Co₃NiSi₈ (Pm-3m, no. 221)
functional: GGA-PBE
remark: doubtful
energy of mixing from NiSi2 and CoSi2 in the Fm-3m structure: -21.57 meV/atom